DFT results

C$_{12}$H$_{13}$IN$_{2}$O$_{4}$ (P2$_{1}$) | r²SCAN+rVV10 | C 2p orbital occupancy per atom 2.6 | mean energy of the filled carbon 2p states measured from the valence band edge -5.45 eV | H 1s orbital occupancy per atom 0.6 | mean energy of the filled hydrogen 1s states measured from the valence band edge -7.03 eV | O 2p orbital occupancy per atom 4.8 | mean energy of the filled oxygen 2p states measured from the valence band edge -4.16 eV
SnPt$_{4}$Sr (F$\bar{4}$3m) | r2SCAN meta-GGA | reflectance at 450 nm 58 % | reflectance at 550 nm 63 % | reflectance at 633 nm 57 % | reflectance at 650 nm 57 %
TiIn$_{3}$Mg$_{2}$S$_{8}$ (R$\bar{3}$m) | r2SCAN meta-GGA | bulk-to-shear modulus ratio 2.78 | compressional wave velocity 5.41 km/s | transverse acoustic velocity 2.67 km/s | Debye sound velocity v$_{D}$ 3.00 km/s | Debye temperature T$_{D}$ 319 K | κ$_{ph}$,min 0.76 W m-1 K-1
PtRh$_{6}$Ni$_{8}$ (P$\bar{1}$) | r2SCAN meta-GGA | calculated VBM–CBM gap 0.00 eV
GaMg$_{2}$YGe$_{2}$ (Pmc2$_{1}$) | r2SCAN meta-GGA | DOS at E$_{F}$ 0.39 per eV per atom
NaAg4Br6 (Amm2) | r²SCAN+rVV10 | formation enthalpy -0.64 eV/atom
TaTi$_{3}$C$_{4}$ (Pm$\bar{3}$m) | r2SCAN meta-GGA | unscreened plasma frequency 5.21 eV | r.m.s. Fermi speed 7.15 ×10⁵ m/s | product of electrical resistivity ρ and carrier mean free path λ 13.2 ×10⁻¹⁶ Ω m²
PbCa$_{3}$H$_{2}$ (Cmcm) | r2SCAN meta-GGA | ⟨V$_{Bader}$⟩(Ca) 15.8 Å3 | ⟨V$_{Bader}$⟩(Pb) 63.1 Å3 | ⟨V$_{Bader}$⟩(H) 11.6 Å3
Zr2In5 (P4/mbm) | r2SCAN meta-GGA | Re ε$_{r}$ at 633 nm wavelength 1.2 | imaginary dielectric function ε$_{2}$(633 nm) 21
NpHgPb$_{2}$O$_{6}$ (R3) | HSE06 hybrid DFT | calculated VBM–CBM gap 2.69 eV
NbLi$_{2}$O$_{3}$ (C2/m) | r2SCAN meta-GGA | energy above the hull (EAH) 76 meV per atom | cohesive energy E$_{c}$ 5.56 eV/atom | crystallographic density D$_{x}$ 4.49 g/cm^3
KSeO$_{2}$F (P2$_{1}$/m) | r2SCAN meta-GGA | oxygen electric field gradient (V$_{zz}$) 12.3 ×10²¹ V/m² | EFG asymmetry parameter η at the O site 0.49 | O NQCC (absolute value) 7.60 MHz | max. NQR freq. (O) 2.18 MHz | fluorine electric field gradient (V$_{zz}$) 15.7 ×10²¹ V/m² | EFG asymmetry parameter η at the F site 0.02